At the PBEsol ΔSCF on r²SCAN+rVV10 geometries level, a Si atom (in ClH2Si; bonded to 2 H and Cl, and to N of the surface) of reacted SiH2Cl2 (split into ClH4NSi (with NH2 from the slab, with no bond to the surface) and Cl (on Si)) on Si(100)-(2×1), with one NH2 and one H on each dimer, and every NH2 on the same side of the row (coverage 0.85 per nm²) (remark: its lab check passed, but had no case like this; other products may be lower) shows a Si 2p3/2 binding energy (referenced to the vacuum level of the adsorbate-free surface, calibrated to one measured line) of 106.03 eV and a ΔBE(Si 2p3/2) vs. the substrate peak of 2.65 eV.